crystal	case	theory	remark	W-F distance in the transition state (breaking bond) [Å]	magnitude of the transition state's imaginary frequency (rigid slab) [cm-1]	net Bader charge on the adsorbate in the transition state [e]	zero-point correction to the forward barrier [eV]
WOF4* dissociation to WOF3* + F* on the (112) face of Si-terminated tetragonal WSi2 carrying 4.8 CH3 per nm²	1.24 nm² cell	rev-vdW-DF2	the layer rearranges into a higher form than its reference, and a lower one may exist	2.09	66	-0.70	-0.02